First-principles data

Q: What does r²SCAN give for intermetallic Sc$_{4}$Ni$_{2}$PtAu (R$\bar{3}$m)?
A: The CIELAB lightness is 68, the CIE a* is 1, the b* coordinate in CIELAB colour space is 9 and the chroma (C*$_{ab}$) is 9.

Task: estimate the r²SCAN result for SrMg2SnGe (I4mm).
Answer: CIELAB lightness 77, CIE a* -2, b* coordinate in CIELAB colour space 3 and chroma (C*$_{ab}$) 4

Q: What does r²SCAN give for intermetallic Y$_{3}$Ga$_{11}$ (Immm)?
A: The CIELAB lightness is 85, the CIE a* is 0.00, the b* coordinate in CIELAB colour space is 1 and the chroma (C*$_{ab}$) is 1.

Task: estimate the r²SCAN result for intermetallic Ta$_{6}$Rh$_{5}$Pd (Immm).
Answer: CIELAB lightness 82, CIE a* -3, b* coordinate in CIELAB colour space 3 and chroma (C*$_{ab}$) 4

Q: What does r²SCAN give for intermetallic Pd$_{4}$Cu$_{5}$ (Immm)?
A: The CIELAB lightness is 82, the CIE a* is 2, the b* coordinate in CIELAB colour space is 5 and the chroma (C*$_{ab}$) is 5.

Q: What does r²SCAN give for intermetallic Nb$_{5}$In (Cmmm)?
A: The CIELAB lightness is 82, the CIE a* is 2, the b* coordinate in CIELAB colour space is 7 and the chroma (C*$_{ab}$) is 7.

Q: What does r²SCAN give for intermetallic CaRuAl$_{11}$ (C2/m)?
A: The CIELAB lightness is 86, the CIE a* is 1, the b* coordinate in CIELAB colour space is 0.00 and the chroma (C*$_{ab}$) is 1.

Q: What does r2SCAN+rVV10 give for CdGa$_{4}$Bi$_{4}$S (cadmium gallium bismuth sulfide) (R3m)?
A: The CIELAB lightness is 68, the CIE a* is 6, the b* coordinate in CIELAB colour space is 0.00 and the chroma (C*$_{ab}$) is 6.